Task: estimate the r2SCAN result for interstitial H next to interstitial O in cubic Y2O3 (Ia-3) (charge -1) (remark: such values missed their lab check, which had only other elements).
Answer: initial-state EB(defective) − EB(pristine) for Y 3d, averaged over 2 atoms 2.2 Å from the defect center -0.15 eV, ΔEB(Y 3d) w.r.t. perfect bulk (initial-state approx., 1 atom, 2.5 Å from defect center) -0.22 eV, ΔEB(Y 3d) w.r.t. perfect bulk (initial-state approx., 1 atom, 2.8 Å from defect center) -0.16 eV, ΔEB(Y 3d) w.r.t. perfect bulk (initial-state approx., 1 atom, 3.8 Å from defect center) -0.35 eV, ΔEB(Y 3d) w.r.t. perfect bulk (initial-state approx., 1 atom, 4.6 Å from defect center) -0.38 eV and ΔEB(Y 3d) w.r.t. perfect bulk (initial-state approx., 1 atom, 4.7 Å from defect center) -0.41 eV